First-principles data

| Formula | Symmetry | System | Method | Remark | Result |
|---|---|---|---|---|---|
| GeSi | P-6m2, #187 | +2% axial strain along [11-20] at fixed cross-section | GFN1-xTB (tight binding) | - | strain energy 3.731 meV per atom; uniaxial tensile stress (negative in compression) 2.493 GPa |
| Al<sub>4</sub>O<sub>8</sub>Sn | C2/m, #12 | (001) plane strained biaxially by -0.75% | rigid-ion Morse (force field) | - | strain energy 1.357 meV per atom; average in-plane stress (σ<sub>xx</sub> + σ<sub>yy</sub>)/2 (tensile > 0) -2.851 GPa |
| wurtzite InN | P6<sub>3</sub>mc, #186 | under uniaxial strain of -1.5% in the [0001] direction | LAK | - | strain energy 1.742 meV per atom; uniaxial tensile stress (negative in compression) -2.265 GPa |
| antifluorite Li<sub>2</sub>O | - | (111) plane strained biaxially by -2% | rigid-ion Morse (force field) | - | strain energy 5.109 meV per atom; average in-plane stress (σ<sub>xx</sub> + σ<sub>yy</sub>)/2 (tensile > 0) -5.128 GPa |
| Al<sub>3</sub>GaN<sub>4</sub> | Pm-3m, #221 | (001) plane strained biaxially by +1.5% | LAK | - | strain energy 4.822 meV per atom; average in-plane stress (σ<sub>xx</sub> + σ<sub>yy</sub>)/2 (tensile > 0) 6.655 GPa |
| Bi<sub>2</sub>PdPtY<sub>2</sub> | R3m, #160 | shear strain of +2.25% between the [11-20] and [1-100] directions | DFT-PBEsol | - | strain energy 1.611 meV per atom; shear stress 1.008 GPa |
| C<sub>3</sub>NbTaW | P3m1, #156 | under uniaxial strain of -1.5% in the [0001] direction | DFT-r2SCAN | - | strain energy 3.191 meV per atom; uniaxial tensile stress (negative in compression) -6.494 GPa |
| stishovite (O<sub>2</sub>Si) | P4<sub>2</sub>/mnm, #136 | shear strain of +3.6% between the [001] and [100] directions | CHGNet 0.3.0 (machine-learned potential) | - | strain energy 6.190 meV per atom; shear stress 6.875 GPa |
| AlN<sub>6</sub>Sc<sub>5</sub> | C2/m, #12 | (001) plane strained biaxially by -1.5% | DFT-PBEsol | - | strain energy 7.587 meV per atom; average in-plane stress (σ<sub>xx</sub> + σ<sub>yy</sub>)/2 (tensile > 0) -7.550 GPa |
| alpha-O<sub>3</sub>W | P4/nmm, #129 | (001) plane strained biaxially by -0.8% | DFT (LDA) | - | strain energy 3.058 meV per atom; average in-plane stress (σ<sub>xx</sub> + σ<sub>yy</sub>)/2 (tensile > 0) -3.869 GPa |
| hcp Cu | - | (11-20) plane strained biaxially by +2% | GFN1-xTB (tight binding) | - | strain energy 3.186 meV per atom; average in-plane stress (σ<sub>xx</sub> + σ<sub>yy</sub>)/2 (tensile > 0) 1.959 GPa |
| BaCa<sub>2</sub>O<sub>9</sub>Ti<sub>3</sub> | Cmmm, #65 | (100) plane strained biaxially by +0.5% | DFT-PBEsol | - | strain energy 0.540 meV per atom; average in-plane stress (σ<sub>xx</sub> + σ<sub>yy</sub>)/2 (tensile > 0) 1.784 GPa |
| LuNbO<sub>8</sub>Si<sub>2</sub> | I-4m2, #119 | (001) plane strained biaxially by +3% | SevenNet-l3i5+D3(BJ) (machine-learned potential) | - | strain energy 21.88 meV per atom; average in-plane stress (σ<sub>xx</sub> + σ<sub>yy</sub>)/2 (tensile > 0) 9.932 GPa |
| HfNbO4 | P-4m2 | -2% biaxial strain in the (001) plane | DFT-PBE | - | strain energy 16.77 meV per atom; average in-plane stress (σ<sub>xx</sub> + σ<sub>yy</sub>)/2 (tensile > 0) -12.07 GPa |
| B1 ClCs | - | (001) plane strained biaxially by -2% | DFT-PBEsol | - | strain energy 4.666 meV per atom; average in-plane stress (σ<sub>xx</sub> + σ<sub>yy</sub>)/2 (tensile > 0) -0.893 GPa |
| CeO<sub>3</sub>Sr | P3m1, #156 | (0001) plane strained biaxially by -1.5% | DFT-PBE | - | strain energy 5.478 meV per atom; average in-plane stress (σ<sub>xx</sub> + σ<sub>yy</sub>)/2 (tensile > 0) -3.615 GPa |
| AgMo<sub>5</sub> | P2/m, #10 | under uniaxial strain of +1% in the [001] direction | MACE-MPA-0 (machine-learned potential) | - | strain energy 0.927 meV per atom; uniaxial tensile stress (negative in compression) 1.863 GPa |
| AsNb<sub>2</sub>P<sub>3</sub>Ta<sub>2</sub> | Cm, #8 | +2.4% (010) biaxial strain, out-of-plane dimension fixed | PET-MAD-S 1.6 (machine-learned potential) | - | strain energy 21.84 meV per atom; average in-plane stress (σ<sub>xx</sub> + σ<sub>yy</sub>)/2 (tensile > 0) 8.563 GPa |
| Cl<sub>2</sub>Cu | - | two-dimensional structure, under an in-plane biaxial strain of +2% | DFT-PBEsol | doubtful | strain energy 3.445 meV per atom; avg. in-plane σ<sub>2D</sub> (tension > 0) 0.716 N/m |
| In<sub>2</sub>STe | Fmmm, #69 | (001) plane strained biaxially by +1% | MACE-MPA-0 (machine-learned potential) | - | strain energy 0.982 meV per atom; average in-plane stress (σ<sub>xx</sub> + σ<sub>yy</sub>)/2 (tensile > 0) 0.498 GPa |
| half-Heusler PtSnTi | - | +3% (001) biaxial strain, out-of-plane dimension fixed | CHGNet 0.3.0 (machine-learned potential) | - | strain energy 22.74 meV per atom; average in-plane stress (σ<sub>xx</sub> + σ<sub>yy</sub>)/2 (tensile > 0) 6.167 GPa |
| Ge3Si3N8 | C2 | -1% uniaxial strain along [001] | DFT-PBEsol | - | strain energy 0.638 meV per atom; uniaxial tensile stress (negative in compression) -1.962 GPa |
| Li2RhGa | F-43m | +3% biaxial strain in the (001) plane | DFT-PBEsol | doubtful | strain energy 7.490 meV per atom |
| O<sub>3</sub>SnSr | R-3, #148 | under uniaxial strain of -1% in the [0001] direction | DFT-PBEsol | - | strain energy 0.605 meV per atom; uniaxial tensile stress (negative in compression) -1.184 GPa |